formula	case	functional	remark	Ir 4f7/2 core-level binding energy relative to EF (calibrated against one experimental peak) [eV]	Ir 4f7/2 relative binding energy (substrate line set to zero) [eV]
adsorbate-free Ir(111)	surface Ir atom (bonded to H and 9 Ir, and to N of the adsorbate; 0.3 Å above the adsorbate-free surface's top heavy atom) beside the adsorbed product of the step NH2* → NH* + H* (earlier: NH2 is adsorbed alone), 0.98 nm⁻² coverage	PBEsol ΔSCF on r²SCAN+rVV10 geometries	the product may have lower forms	60.83	0.02